Computed values

Calculations on the (11-20) surface of NbSiC2 (R3m) (9.6 Å film) with DFT (PBEsol) yield a N(E) within ~0.2 eV of E_F of 0.326 states/eV per atom.
Calculations on Fe2CoPd(1 1 0) surface (P4/mmm) (5.7 Å thick layer) with DFT (PBEsol) yield a N(E) within ~0.2 eV of E_F of 0.717 states/eV per atom, a DOS spin polarization near E_F of -57.81 % and a largest local magnetic moment (spin contribution) of 2.974 μB.
With vdW-DF2, we obtain for the (100) surface of Co2ZrSi2 (I4/mmm) (7.4 Å film) a N(E) within ~0.2 eV of E_F of 1.005 states/eV per atom.
Calculations on TaMn2Al (Fm-3m) with DFT (PBEsol) yield a N(E) within ~0.2 eV of E_F of 0.759 states/eV per atom, a mean Fermi velocity ⟨v_F⟩ of 2.317 10⁵ m/s, a DOS spin polarization near E_F of -93.16 % and a largest local magnetic moment (spin contribution) of 1.111 μB.
With DFT (LDA), we obtain for VCrH (Cm) a N(E) within ~0.2 eV of E_F of 0.634 states/eV per atom and a mean Fermi velocity ⟨v_F⟩ of 2.744 10⁵ m/s.
With DFT (PBE), we obtain for Ti2C(0 0 1) surface (Fd-3m) (6.5 Å thick layer) a N(E) within ~0.2 eV of E_F of 0.781 states/eV per atom.
Calculations on a sheet of Hf3VSe8 (C2/m) (2 layers) with optB88-vdW (remark: doubtful) yield a N(E) within ~0.2 eV of E_F of 0.502 states/eV per atom.
Calculations on C54 TiSi2(0 0 1) surface (10.7 Å thick layer) with DFT (PBE) yield a N(E) within ~0.2 eV of E_F of 0.588 states/eV per atom.
Calculations on W3Ge2Si4(0 0 1) surface (C2/m) (9.0 Å thick layer) with DFT (PBEsol) yield a N(E) within ~0.2 eV of E_F of 0.526 states/eV per atom.
Calculations on a freestanding sheet of CoI2 (P-3m1) (1 monolayer) with rev-vdW-DF2 yield a N(E) within ~0.2 eV of E_F of 0.864 states/eV per atom, a DOS spin polarization near E_F of 99.08 % and a largest local magnetic moment (spin contribution) of 0.893 μB.
Calculations on B2 AgCd(1 1 0) surface (9.4 Å thick layer) with DFT (PBEsol) yield a N(E) within ~0.2 eV of E_F of 0.319 states/eV per atom.
With DFT (PBEsol), we obtain for orthorhombic PtSi (Pnma) a N(E) within ~0.2 eV of E_F of 0.234 states/eV per atom.
Calculations on fluorite-type PtSn2(1 1 1) surface (7.6 Å thick layer) with DFT (LDA) yield a N(E) within ~0.2 eV of E_F of 0.500 states/eV per atom.
With DFT (PBE), we obtain for RhCo2(10-10) surface (P-3m1) (4.5 Å thick layer) a N(E) within ~0.2 eV of E_F of 1.404 states/eV per atom, a DOS spin polarization near E_F of -48.11 % and a largest local magnetic moment (spin contribution) of 1.952 μB.
Calculations on AuCuSn8(0 1 0) surface (C222) (17.7 Å thick layer) with DFT (PBE) (remark: doubtful) yield a N(E) within ~0.2 eV of E_F of 0.517 states/eV per atom.
With DFT (PBEsol), we obtain for Ni2TlS2(1 0 1) surface (I4/mmm) (7.1 Å thick layer) a N(E) within ~0.2 eV of E_F of 0.941 states/eV per atom.
Calculations on Ti(0 0 1) surface (Fm-3m) (12.3 Å thick layer) with DFT (r2SCAN) yield a N(E) within ~0.2 eV of E_F of 2.017 states/eV per atom.
With DFT (PBEsol), we obtain for ScHfCu2(1 1 0) surface (P4/mmm) (9.0 Å thick layer) a N(E) within ~0.2 eV of E_F of 1.090 states/eV per atom.
With DFT (r2SCAN), we obtain for the (001) surface of rock-salt NbC (Fm-3m) (9.0 Å film) a N(E) within ~0.2 eV of E_F of 0.367 states/eV per atom.
Calculations on OsPtO4 (Cmmm) with AM05 yield a N(E) within ~0.2 eV of E_F of 0.510 states/eV per atom.
With DFT (PBE), we obtain for NbW(0 1 0) surface (Cmmm) (4.6 Å thick layer) a N(E) within ~0.2 eV of E_F of 1.247 states/eV per atom.
Calculations on LiRuIn2(1 1 0) surface (Fm-3m) (4.5 Å thick layer) with DFT (PBEsol) yield a N(E) within ~0.2 eV of E_F of 0.615 states/eV per atom.
Calculations on the (11-20) surface of MgSnSb2 (R3m) (6.9 Å film) with DFT (PBEsol) yield a N(E) within ~0.2 eV of E_F of 0.608 states/eV per atom.
Calculations on IrNiSi2 (Pmc21) with DFT (r2SCAN) yield a N(E) within ~0.2 eV of E_F of 0.306 states/eV per atom.